First-principles data

[DFT (PBEsol)] O in an interstitial site of the Σ3 (112)[1-10] symmetrical tilt boundary in CsCl-structured RhAl, A = 0.87 nm² per solute (remark: not checked against measurements): segregation energy at the most stable site, relative to an interstitial site in bulk RhAl (negative = favourable) = -1.69 eV